Computed values

## Co2Ni3Ag [P4/mmm]
r2SCAN meta-GGA results
formation enthalpy: 0.12 eV/atom

## SrMg2P2 [I4/mmm]
DFT (PBEsol) results
formation enthalpy: -0.85 eV/atom

## LaCuN [P42/mmc]
MACE-MPA-0 (machine-learned potential) results
formation enthalpy: -0.71 eV/atom

## BeCuGaS3 [Cm]
PBEsol+D3(BJ) results
formation enthalpy: -0.82 eV/atom

## SnPt2S4Se2 [P3m1]
optB88-vdW results
remark: doubtful: it includes the strain energy of another functional's geometry
formation enthalpy: -0.43 eV/atom

## orthorhombic tungsten monophosphide
r²SCAN-L results
formation enthalpy: -0.33 eV/atom

## SrLuPt2Ga2 [P-3m1]
r²SCAN+SOC results
formation enthalpy: -1.04 eV/atom

## Cd5ZnSe3Te3 [P3m1]
r²SCAN+D4 results
formation enthalpy: -0.63 eV/atom